Computed values

## titanium trialuminide (space group I4/mmm), Al–Ti vacancy pair, D022 structure
r2SCAN + transition-state theory with r2SCAN vibrations results
remark: this method missed its lab check on diffusion in compounds; a lower path may exist; uses lower magnetic states in which it wasn't relaxed
log10 of the defect's own diffusion coefficient in cm²/s at 300 °C (along c): -21.2

## 3C-silicon carbide (space group F-43m), Ag_C center, charge +3
r²SCAN results
displacement of Ag from the lattice site: 0.01 Å

## α-quartz SiO2(0001) with 9.7 F per nm², recoil ejection of F from the surface, kick along the outward normal to the F atom, which has 1 F-Si bond to the surface and is outermost, 1.44 nm² cell at 0 K
r2SCAN molecular dynamics results
remark: not checked against measurements; from the kinematics of one elastic head-on hit from behind, so not a sputtering threshold
minimum He ion energy to give the threshold recoil: 14.7 eV
minimum Ne ion energy to give the threshold recoil: 8.49 eV
minimum Ar ion energy to give the threshold recoil: 9.71 eV
minimum Kr ion energy to give the threshold recoil: 14.1 eV
minimum Xe ion energy to give the threshold recoil: 19.2 eV
minimum electron energy to give the threshold recoil: 68.8 keV

## interstitial F at the Σ5 (210)[001] symmetric tilt grain boundary in fluorite NiSi2, one solute atom per 1.30 nm²
GGA-PBEsol results
remark: not checked against measurements
segregation energy from an interstitial site in bulk NiSi2 (negative if bound) (most stable site): -1.69 eV

## iridium (space group Fm-3m), unsupported (110) film with a thickness of 1.09 nm, made, 8 atomic layers, with 9.5 H atoms/nm² adsorbed in an ordered layer on the top face, 300 K, current along [001]
r²SCAN results
remark: not checked against measurements
ballistic conductance per width: 14.9 G₀/nm
ballistic conductance per cross-sectional area: 1.06 ×10¹⁵ S/m²
ratio to the bulk's ballistic conductance per area: 0.523
ratio to the bulk's conductivity (at the same constant relaxation time): 0.244

## diplatinum silicide (space group I4/mmm), exchange of a host Pt atom with a neighboring Pt vacancy, 2.98 Å jump with fractional vector 0, 0, -0.5
GGA-PBEsol results
remark: not checked against measurements; the jump passes through an intermediate minimum
energy barrier: 1.82 eV

## the gas-phase reaction Ti(NHMe)(NMe2)3 → TiH(NMe2)3 + HN=CH2
CCSD(T)//PBE0-D3(BJ) results
remark: not checked against measurements
reaction enthalpy at 298 K: 195.4 kJ/mol

## non-crystalline Al₂O₃ with 7.2 surface OH groups per square nanometer, WCl5 adsorbed on a full inhibitor layer of acetic acid (bound by AcOH + OH* → C2H3O2* + H2O; 5.4 per nm²), 1.11 nm² cell
r2SCAN+rVV10 results
remark: one patch of a glass that a learned potential made; the reference layer relaxed to a lower form; the slab has a lower form
shortest distance from the molecule's W to an inhibitor's O: 2.05 Å
height of the precursor's W above the undisturbed layer's top heavy atom: 0.7 Å
net Bader charge of the adsorbed molecule: -0.14 e

## fluorinated bixbyite In₂O₃(111) with 3.4 bridging F/nm², after substituting 2 F for each of 3.4 O/nm², reaction O(surface) + 2 HF(g) → 2 F(surface) + H2O(g), 1.78 nm² cell
HSE06//r2SCAN+rVV10 results
remark: not checked against measurements; a rebuilt layer, which a real surface needn't reach
mean reaction energy (from zero up to this coverage): -1.15 eV
mean reaction energy (from 2.3 per nm² up to this coverage): -1.05 eV

## a 3-atom Cu cluster on Ag(111), lowest heaped or upright form
r2SCAN+rVV10 results
shortest Cu-Cu distance within the cluster: 2.30 Å
shortest distance to a surface Ag atom: 2.55 Å
net Bader charge on the cluster: 0.10 e
net Hirshfeld spin moment on the cluster: 0.0 μB
adhesion energy against the free cluster frozen in this shape (positive if bound): 4.34 eV

## isolated Te⁰–La⁰ atom pair, lowest electronic state found, relative to the separate atoms
scalar-relativistic Hartree-Fock results
remark: not checked against measurements
interaction energy (1.4 Å apart): 81.63 eV
interaction energy (1.5 Å apart): 58.07 eV
interaction energy (1.6 Å apart): 41.39 eV
interaction energy (1.8 Å apart): 20.16 eV
interaction energy (2 Å apart): 8.358 eV
interaction energy (2.2 Å apart): 2.100 eV

## vapor-phase elimination of atomic O from SOBr₂ to give SBr₂
r2SCAN-D4//ωB97X-D3(BJ) results
remark: not checked against measurements
bond dissociation energy at 0 K: 4.55 eV